| Formula | Space group | Functional | Formation energy [eV atom⁻¹] |
|---|---|---|---|
| CaAuCd3 | I4mm | vdW-DF3-opt2 | -0.36 |